Computed values

[As(HPO4)(OH)2]⁻ anion in water, trigonal pyramidal, singlet, ligand bound by 1 phosphoryl O, protonated at phosphoryl O; ligand, in any protonation state: phosphate / B3LYP-D4/C-PCM with no outer waters / bond length from As to the ligand's phosphoryl O: 1.855 Å / min. bond length (As-OH): 1.787 Å / greatest arsenic–oxygen distance to coordinated OH⁻: 1.841 Å